Calculated properties

ordered Mg₀.₅Zn₀.₅S (I4₁/amd) / HSE06 hybrid DFT / theoretical Eg 2.0 eV
MgCuInTeS₂ (Cm) / DFT (PBEsol) / polycrystalline P-wave velocity 4.351 km s⁻¹ / polycrystalline transverse sound velocity 2.090 km s⁻¹ / Debye temperature from elastic constants 241.7 K
SiO2 (I41/amd) / DFT (PBEsol) / theoretical Eg 6.0 eV [experiment: SiO2 (hexagonal, P3121): band gap = 8.9 eV (direct)]
AlGeP (P3m1) / RS-DDH / theoretical lowest direct bandgap 1.588 eV
Na₂MgSbH (P4/mmm) / DFT (PBEsol) / DOS near EF (about ±0.2 eV) 0.149 states/eV per atom
Cd₂MgS₂Te (P3m1) / DFT (PBEsol) / E_form -0.7 eV/atom
ZnPbAs₂ (R3m), cell parameters taken from ZnSnAs₂ / DFT (PBEsol) / DOS near EF (about ±0.2 eV) 0.125 states/eV per atom
Rh5InAl4 (P4/mmm) / optB86b-vdW / DOS near EF (about ±0.2 eV) 0.275 states/eV per atom
KLi₂Sb (Pmmn), cell parameters taken from KLi₂As / HSEsol / theoretical lowest direct bandgap 1.481 eV
InGa₅B₂Sb₈ (R3m) / DFT (PBEsol) / lowest optical phonon frequency at Γ (imaginary shown as negative) 23.00 cm^-1
Zr4TiGa (P4/mmm) / HSE06 hybrid DFT (remark: doubtful: it includes the strain energy of another functional's geometry) / E_form -0.1 eV/atom
TiW₃ (Immm) / EAM (force field) / average volume per atom 16 Å^3/atom